{"compound": "GeSi₅", "space_group": "P3m1", "system": "neutral interstitial Si, Ge-rich environment, 24 atoms per supercell", "method": "GGA-PBE", "remark": "doubtful", "E_form [eV]": 3.47}
{"compound": "TaCoW2", "space_group": "F-43m", "system": "neutral W vacancy (next to 4 Co and 4 W), 32-atom cell, from the pure elements", "method": "TPSS", "remark": "not the ground state; doubtful: it includes the strain energy of another functional's geometry", "E_form [eV]": 3.33}
{"compound": "COSSi₂", "space_group": "Cc", "system": "neutral vacancy on the C sublattice, vs. pure elements, 30 atoms/cell", "method": "GGA-PBE", "remark": "doubtful: it includes the strain energy of another functional's geometry", "E_form [eV]": 1.66}
{"compound": "AlAs₂Bi₂Ga₃", "space_group": "P3m1", "system": "neutral Al-on-Ga antisite defect (site 2 of 3), vs. pure elements, 32 atoms/cell", "method": "PBEsol+D3", "remark": "doubtful: it includes the strain energy of another functional's geometry", "E_form [eV]": -0.14}